r2SCAN+rVV10 gives Zr<sub>2</sub>Ti<sub>2</sub>TeSe<sub>4</sub>S<sub>3</sub> (Pm) a density of states within about 0.4 eV of the Fermi level of 0.241 states/eV per atom. GAM gives rhombohedral trinickel carbide a density of states within about 0.4 eV of the Fermi level of 0.595 states/eV per atom. OFR2 gives Y<sub>Ti</sub> in rocksalt titanium(III) nitride (Fm-3m) (on 1 of 16 sublattice sites) a density of states within about 0.4 eV of the Fermi level of 0.394 states/eV per atom. HSE predicts that Zr<sub>Ti</sub> (8-fold site) in Ti<sub>5</sub>NiSb<sub>3</sub> (P6<sub>3</sub>/mcm) (on 1 of 20 sublattice sites) has a density of states within about 0.4 eV of the Fermi level of 0.458 states/eV per atom.